[r²SCAN + Kubo-Greenwood on PBEsol geometries] RhSi (rhodium silicide) (Pnma, orthorhombic), C atoms randomly occupying interstitial sites, 6.0 per 100 lattice sites, atoms at rest, averaged over directions (remark: not checked against measurements; the host has few or slow carriers, so it may be off severalfold; the interstitials may not be on their most stable site; a cell changed shape, which a film might not allow): residual (zero-temperature) resistivity = 230 μΩ cm, specific residual resistivity of the defects ρ0/c = 38 μΩ cm per % of sites
[rev-vdW-DF2//r²SCAN+rVV10] Ge(111), with one H on each top Ge atom, etch step (*Ge)GeH3 + *Ge-H → *Ge + *Ge + GeH4(g) (GeH4 leaving, with a neighbour's H; once the site has reacted with 2 H2), 1.25 nm² cell (remark: r2SCAN+rVV10 missed its lab check on barriers): activation energy barrier = 0.93 eV
[CCSD(T) with measured sublimation enthalpies and rev-vdW-DF2's formation energy of the solid] the reaction 2 RuCl4(g) + 11 AlH(CH3)2(g) → Ru2Al3(s) + 8 AlH(CH3)Cl(g) + 3/2 H2(g) + 14 CH3(g): reaction enthalpy ΔH at T = 298 K = 3.74 eV
[RPBE//r²SCAN+rVV10] periodic bulk crystal of LiF (Fm-3m), etch reaction LiF(s) + 2 NMe3(g) → LiF(NMe3)2(g) (remark: only r2SCAN+rVV10 has a lab check's verdict): energy change of the overall reaction per etched atom = 1.14 eV